Formula  Method  Remark  Result
amorphous La0.5Al0.35Si0.15Ox  a learned potential  -  specific mass 4.750 g/cc; number density 68.01 atoms/nm³; average cation coordination 5.594
amorphous hafnium lutetium oxynitride (Hf0.7Lu0.3O0.74N0.74)  r²SCAN+rVV10  a learned potential made the glass  gravimetric density 10.02 g/cc; elastic modulus 151 GPa; average cation CN 5.77; average distance between bonded atoms 2.176 Å; formation energy per atom (E_form) -2.70 eV/atom
amorphous Al0.51Si0.49Ox  r²SCAN+rVV10  a learned potential made the glass  gravimetric density 2.629 g/cc; elastic modulus 90.9 GPa; average cation CN 4.19; average distance between bonded atoms 1.716 Å; formation energy per atom (E_form) -3.04 eV/atom
Fe–B glass (77 at.% Fe and 23 at.% B)  r2SCAN  a learned potential made the glass  gravimetric density 7.304 g/cc; average coordination number 12.1; average distance between bonded atoms 2.453 Å; formation energy per atom (E_form) 0.0160 eV/atom
amorphous magnesium silicon oxynitride (Mg0.5Si0.5O1.167N0.222)  a learned potential  -  specific mass 2.740 g/cc; number density 82.16 atoms/nm³; average cation coordination 4.401
amorphous Ti0.62La0.3Ge0.08Ox  r²SCAN+rVV10  a learned potential made the glass  gravimetric density 4.818 g/cc; elastic modulus 101 GPa; average cation CN 6.12; average distance between bonded atoms 2.151 Å; formation energy per atom (E_form) -3.37 eV/atom
amorphous Hf0.53Al0.25Lu0.22Ox  r²SCAN+rVV10  a learned potential made the glass  gravimetric density 8.165 g/cc; elastic modulus 131 GPa; average cation CN 5.89; average distance between bonded atoms 2.084 Å; formation energy per atom (E_form) -3.62 eV/atom
amorphous Ti69Nb19Hf12 oxide  r²SCAN+rVV10  a learned potential made the glass  gravimetric density 4.793 g/cc; elastic modulus 116 GPa; average cation CN 5.73; average distance between bonded atoms 1.970 Å; formation energy per atom (E_form) -3.25 eV/atom